Calculated properties

Calculations on KNaMgZnP$_{2}$ (Pmm2, #25) with AM05 yield a ΔH$_{mix}$ relative to KNaMg$_{2}$P$_{2}$ (P4mm) and KNaZn$_{2}$P$_{2}$ (P4mm) of -3.26 meV per atom.